{"formula": "reaction MoBr4* + SiH3* → MoBr3* + SiH3Br* on Mo/Si-terminated tetragonal MoSi2(110)", "xc": "r2SCAN+rVV10//rev-vdW-DF2", "remark": "this method puts whole depositions too far uphill", "ΔE_rxn (species adsorbed separately) [eV]": 0.67}
{"formula": "reaction Cu(cod)* → Cu(cyclo[CH2CH2CHCHCH2CHCHCH])* + H* on Al/Cu-terminated θ-CuAl2(101)", "case": "cod: 1,5-cyclooctadiene", "xc": "r2SCAN+rVV10//rev-vdW-DF2", "remark": "this method puts whole depositions too far uphill", "ΔE_rxn (species adsorbed separately) [eV]": -0.12}